Simulation summary

compound; symmetry; theory; S_undoped(600 K) with DOS scattering [uV/K]; S_undoped(900 K) with DOS scattering [uV/K]
ordered Hg0.75Cd0.25S; I-42m; HSE06 with spin–orbit coupling; -644; -414